First-principles data

Q: What does r2SCAN+U give for FeO6Ru2 in P42/mnm, no. 136?
A: The largest spin moment within a sphere is 3.90 μB, the mean spin splitting in the top 1 eV of filled states is 0.087 eV, the mean spin splitting in the bottom 1 eV of empty states is 0.056 eV, the largest spin polarisation of a current is 58 % and the best other order less best altermagnet is 13 meV per magnetic atom.

Q: What does r2SCAN+U give for CaMnO6SrW in F-43m, no. 216?
A: The largest spin moment within a sphere is 4.13 μB.

Q: What does DFT (r2SCAN) give for Fe4P3 in C2/m?
A: The largest spin moment within a sphere is 2.42 μB.

Q: What does r2SCAN+rVV10 give for Cu2PaRb2Te4 in C2/m, no. 12?
A: The largest spin moment within a sphere is 1.07 μB.